Calculated properties

GGA-PBEsol gives neutral V_Ni in skutterudite NiP3 (periodic cell with 32 atoms) a mean outward shift of the defect site's first shell of neighbours of -0.089 Å and a largest shift of a host atom of 0.102 Å. GGA-PBE predicts that a neutral Ga vacancy (site 1 of 3) in InGa6AlN8 (P-42m) (32-atom cell) has a mean outward shift of the defect site's first shell of neighbours of 0.238 Å and a largest shift of a host atom of 0.239 Å.